With DFT (LDA), we obtain for Ga$_{2}$AlPSb$_{2}$ (I$\bar{4}$m2) (lattice parameters set to Ga$_{2}$AlAsSb$_{2}$ values) an electronic density of states near the Fermi level (within about 0.2 eV) of 0.381 states/eV per atom.